Computed values

Crystal; Symmetry; System; Functional; Remark; Isotropic ²⁷Al HFCC [MHz]; ²⁷Al dipolar hyperfine coupling b (A∥ = a_iso + 2b) [MHz]
aluminum nitride; -; Ge_Al–Hf_Al center, charge -1, spin 1/2, about Cs symmetry, nucleus: Al with 4 N at 1.88 to 1.90 Å, 5.3 Å from the atom with the most spin, mean of 2 alike; PBEsol on HSE06 geometries; the isotropic part lacks core polarization; 10.6; 0.72
α-Al2O3; R-3c; Zn on Al's site next to interstitial H, charge +2, spin 1, about C1 symmetry, nucleus: Al with 6 O at 1.82 to 2.00 Å, 3.25 Å from the atom with the most spin; HSE06 hybrid DFT; the isotropic part lacks core polarization; -12.9; 0.58